Sc<sub>2</sub>GaN<sub>3</sub> [P-3m1, No. 164] by GGA-PBE => mean atomic volume 10.9 Å^3/atom
PtPdGe<sub>2</sub> [Pmn2<sub>1</sub>, No. 31] by GGA-PBE => mean atomic volume 16.9 Å^3/atom
ordered MgGeAs<sub>1.5</sub>P<sub>0.5</sub> [C2, No. 5] by SevenNet-0 (machine-learned potential) => mean atomic volume 24.7 Å^3/atom
Hf<sub>3</sub>S<sub>5</sub>Se [R3, No. 146] by PET-OMat-S+D3(BJ) (machine-learned potential) => mean atomic volume 22.1 Å^3/atom